First-principles data

Compound  Method  Remark  Result
rhombohedral PdCoO2(01-12) on a cubic KZnF3(110) substrate  r2SCAN+rVV10  this method failed a lab check: work of separation  interface separation energy 0.733 J m⁻²
tetragonal NbRu(101) on a trigonal SrMg2As2(0001) substrate, coincidence cell 2  r2SCAN+rVV10  -  shortest nearest-neighbor distance across the interface 2.65 Å; interface dipole potential 1.77 eV